First-principles data

C6H8Al2O4 (P-1), -1% [001] uniaxial strain / HSE06+D3(BJ) / mean electron mass 0.79 m_e
SrGeF (R-3m) / MGGAC / mean electron mass 0.14 m_e
BaCa4Te3Se2 (Cm) / r2SCAN+D4 (remark: doubtful) / mean electron mass 0.39 m_e
potassium sodium lanthanum fluoride (K2NaLaF6) (I4/m), -1.5% biaxial strain parallel to (001) / HSE / mean electron mass 0.56 m_e
GeHfO3 (Pm-3m) / LDA / mean electron mass 0.28 m_e
indium sulfide (InS) (P63/mmc) / LDA / mean electron mass 0.11 m_e; vs lab value: InS (orthorhombic, Pnnm): electron mass = 0.4 m_e
C3H20N4Se10 (Fmm2) / LDA / mean electron mass 1.06 m_e
C16H6S6 (C2/c) / r2SCAN+D3(BJ) / mean electron mass 2.99 m_e
K2Sn4SeS7 (P1), +3% biaxial strain in the (010) plane / EV93 / mean electron mass 0.83 m_e
mercury oxide (HgO) (P3221), +1% [11-20] uniaxial strain / HSE06+D3 / mean electron mass 1.20 m_e
Li4Ge2S5O (Cm) / HSE / mean electron mass 0.41 m_e
LaHfPO6 (P312) / LDA / mean electron mass 0.64 m_e